Mo7Nb9 [Pm-3m, cubic], Pb on the Mo site (site 2 of 3), 1 out of 14 / HSE12 / DOS within ~0.4 eV of EF 0.570 states/eV per atom
Rh2MoZr3 [P-3m1, trigonal] / HSE12s / DOS within ~0.4 eV of EF 0.410 states/eV per atom
kotulskite (PdTe) [P63/mmc], Mg substituting for Pd, 1 in 16 / DFT (r2SCAN) / DOS within ~0.4 eV of EF 0.500 states/eV per atom
InCo2U2 [P4/mbm, tetragonal] / DFT (PBEsol) / DOS within ~0.4 eV of EF 2.067 states/eV per atom
Bi4SnSc5 [I4/m, tetragonal], As on the Bi site, 1 out of 12 / HISS / DOS within ~0.4 eV of EF 0.220 states/eV per atom
Mo5Nb2Ta [I4/mmm, tetragonal], Zr on the Nb site, 1 out of 8 / MGGAC / DOS within ~0.4 eV of EF 0.605 states/eV per atom
AlCr5V6 [Immm, orthorhombic] / DFT (PBEsol) / DOS within ~0.4 eV of EF 0.908 states/eV per atom / polycrystalline shear modulus in the Voigt-Reuss-Hill approximation 68.87 GPa / VRH-averaged elastic modulus E 187.2 GPa / ν (Hill average) 0.359
NbCaSr2O6 [P21/c, monoclinic], neutral O vacancy (site 1 of 3), 40-atom simulation cell / HSE03 / DOS within ~0.4 eV of EF 0.623 states/eV per atom
ZnPt4SrSb [P-1, triclinic], neutral Pt self-interstitial, 42-atom simulation cell / r2SCAN+SOC / DOS within ~0.4 eV of EF 0.320 states/eV per atom
Al4Cu15Ag [P4/mmm, tetragonal], Ge on the Al site (site 2 of 2), Ge doping level: 25% / optB86b-vdW / DOS within ~0.4 eV of EF 0.293 states/eV per atom
SnZn5Ca6 [Immm, orthorhombic] / DFT (LDA) / DOS within ~0.4 eV of EF 0.554 states/eV per atom
ZrHfCSb [P-3m1, trigonal], neutral C self-interstitial, 32-atom simulation cell / hybrid DFT (HSE06) / DOS within ~0.4 eV of EF 0.373 states/eV per atom
fluorite-type purple gold, As on the Al site, 1 out of 16 / hybrid DFT (HSE06) / DOS within ~0.4 eV of EF 0.243 states/eV per atom
NbTi2Mg [P4/mmm, tetragonal] / DFT (r2SCAN) / DOS within ~0.4 eV of EF 1.237 states/eV per atom
Rh3VLa2As4 [C222, orthorhombic], Si on the As site (site 2 of 3), 1 out of 12 / DFT (PBEsol) (remark: doubtful: it relaxed to a cell whose proportions differ from the given one's by over 8%) / DOS within ~0.4 eV of EF 0.569 states/eV per atom / spin polarization near EF 15.77 % / net spin magnetization integrated over the cell 4.796 μ_B / largest local spin magnetic moment μ_spin 1.514 μ_B
Cu19Ag [P-1, triclinic], neutral Cu vacancy (site 9 of 10), 40-atom simulation cell / DFT (PBEsol) / DOS within ~0.4 eV of EF 0.300 states/eV per atom
Mg4Pt2PdAu [R-3m], neutral Au vacancy, 32-atom cell / hybrid DFT (HSE06) / DOS within ~0.4 eV of EF 0.279 states/eV per atom
NaCl-type indium monoselenide, Sc on the In site, Sc doping level: 12.5% / DFT (PBEsol) (remark: doubtful: the k-mesh, or the interpolation on it, may be too coarse) / DOS within ~0.4 eV of EF 0.405 states/eV per atom
BaMoO3 [P63/mmc], Sc substituting for Mo, 1 in 8 / hybrid DFT (HSE06) / DOS within ~0.4 eV of EF 0.292 states/eV per atom
SnCu2MgSe4 [P-42m, tetragonal], S on the Se site, 1 out of 16 / hybrid DFT (HSE06) (remark: doubtful: the average over energy may be far from the value at the Fermi level itself, and can even change the other way) / DOS within ~0.4 eV of EF 0.032 states/eV per atom
RaMnN3 [Cmcm] / DFT (r2SCAN) / DOS within ~0.4 eV of EF 0.404 states/eV per atom
Sc6O [P-31m, trigonal], neutral O vacancy, 28-atom simulation cell / WC / DOS within ~0.4 eV of EF 1.501 states/eV per atom
L10 titanium aluminide, Ba on the Ti site, 1 out of 16 / optB88-vdW / DOS within ~0.4 eV of EF 0.890 states/eV per atom
ZrMoSe3Te [P3m1], P substituting for Se (site 3 of 3), 1 in 12 / rVV10 / DOS within ~0.4 eV of EF 0.415 states/eV per atom
Y8GeAs4S3 [R-3m, rhombohedral] / DFT (LDA) / DOS within ~0.4 eV of EF 0.243 states/eV per atom
BiTeSe4 [P-1], Ge substituting for Bi, 1 in 6 / rVV10 / DOS within ~0.4 eV of EF 0.522 states/eV per atom
Nb3Te4 [P63/m, hexagonal], Pb on the Nb site, 1 out of 12 / r2SCAN+rVV10+SOC / DOS within ~0.4 eV of EF 0.420 states/eV per atom
Sr2Ni2SnSi3 [Cm] / DFT (LDA) / DOS within ~0.4 eV of EF 0.462 states/eV per atom
Ag4PdSr [P-6m2, hexagonal], neutral Ag on the Pd site, 36-atom simulation cell / DFT (r2SCAN) / DOS within ~0.4 eV of EF 0.319 states/eV per atom
HfPd14Al [P4/mmm], neutral Pd vacancy (site 5 of 5), 32-atom cell / DFT (LDA) / DOS within ~0.4 eV of EF 0.965 states/eV per atom
L12 Co3Ti [Pm-3m, cubic], Ni on the Co site, 1 out of 24 / DFT (r2SCAN) (remark: doubtful) / DOS within ~0.4 eV of EF 0.723 states/eV per atom / spin polarization near EF -86.97 % / largest local spin magnetic moment μ_spin 1.401 μ_B
Al3Ir2Mn [P4/mmm, tetragonal], Hg on the Al site (8-fold site), 1 out of 12 / DFT (r2SCAN) / DOS within ~0.4 eV of EF 0.358 states/eV per atom / spin polarization near EF -22.83 % / net spin magnetization integrated over the cell 11.5 μ_B / largest local spin magnetic moment μ_spin 3.107 μ_B